SrPbO3 (R-3); r²SCAN; electron effective mass 0.38 m0
SrGa2S4 (I422, no. 97); r2SCAN+D3(BJ)-ATM; electron effective mass 0.43 m0
ordered BaZr0.5Ti0.5Se3 (Fm-3m, no. 225); HSE06 (remark: doubtful: the gap is so narrow that the bands may be inverted); electron effective mass 0.20 m0
LiAg3TiS4 (P-43m, no. 215); r²SCAN; electron effective mass 1.87 m0